Simulation summary

TiBr4 (space group C2/c), +2.4% biaxial strain in the (001) plane, other dimensions held
functional: PBE+D3(BJ)
strain energy per atom: 1.738 meV atom⁻¹
average in-plane stress (tensile positive): 0.482 GPa

trigonal ordered Si0.125Ge0.875 (space group #156), ε_[0001] = -4.5%, uniaxial
functional: Tersoff (force field)
strain energy per atom: 23.11 meV atom⁻¹
σ_uniaxial (tensile > 0): -7.389 GPa

tetragonal copper indium diselenide (space group #115), +1% isotropic strain within the (001) plane
functional: PBEsol
strain energy per atom: 0.824 meV atom⁻¹
average in-plane stress (tensile positive): 0.607 GPa

tetragonal MnCoNi6 (space group #123), ε_[001] = -0.5%, uniaxial
functional: SevenNet-l3i5 (machine-learned potential)
strain energy per atom: 0.117 meV atom⁻¹
σ_uniaxial (tensile > 0): -0.677 GPa

rhombohedral Ti2VTa2C5 (space group #166), +1.5% biaxial strain in (0001), no Poisson relaxation
functional: PET-MAD-S 1.6 (machine-learned potential)
strain energy per atom: 7.785 meV atom⁻¹
average in-plane stress (tensile positive): 7.833 GPa

LiCuAg6O4 (space group C2), -1% biaxial strain in the (010) plane
functional: MACE-MPA-0+D3(BJ) (machine-learned potential)
remark: doubtful
strain energy per atom: 0.811 meV atom⁻¹
average in-plane stress (tensile positive): -0.922 GPa

hexagonal ordered W0.5Mo0.5Co3 (space group #187), ε_[0001] = +2%, uniaxial
functional: PET-OMat-S (machine-learned potential)
strain energy per atom: 5.492 meV atom⁻¹
σ_uniaxial (tensile > 0): 7.558 GPa

cubic aluminum nitride (space group #216), ε_[111] = -0.75%, uniaxial
functional: PBE
strain energy per atom: 0.795 meV atom⁻¹
σ_uniaxial (tensile > 0): -3.107 GPa